DFT results

According to HSE06 hybrid DFT, ordered In0.75Al0.25As (No. 156) (-0.75% isotropic strain within the (0001) plane) has a calculated lowest direct band-gap energy E_dir of 0.836 eV, a strain-induced change in total energy of 1.292 meV/atom and an average in-plane stress (σ_xx + σ_yy)/2 (tensile > 0) of -1.032 GPa.
According to r²SCAN+SOC, Cd3Zn2S4Te (Imm2) (remark: doubtful: it includes the strain energy of another functional's geometry) has an E_form of -0.78 eV atom⁻¹.